First-principles data

crystal	symmetry	method	remark	result
(101)-oriented ScCoSn surface	No. 62	RPBE	on (101), N next to Co and Sc, H to Co	activation barrier Ea for NH3(ads) dissociation calculated with the RPBE functional 0.75 eV; RPBE energy of the NH3 dissociation transition state relative to the gas-phase molecule and clean surface -0.057 eV
(510)-oriented Sc5O2 surface	No. 15	RPBE	on (510), next to Sc	activation barrier Ea for NH3(ads) dissociation calculated with the RPBE functional 0.56 eV; RPBE energy of the NH3 dissociation transition state relative to the gas-phase molecule and clean surface -0.086 eV; RPBE energy of NH3 fragments coadsorbed on neighboring sites -2.68 eV